HSEsol gives Li4Cd2SnGeS8 (Pm) (remark: doubtful: it includes the strain energy of another functional's geometry) a mixing energy relative to Li2CdSnS4 and Li2CdGeS4 in the Pmn21 structure of 2.195 meV atom⁻¹.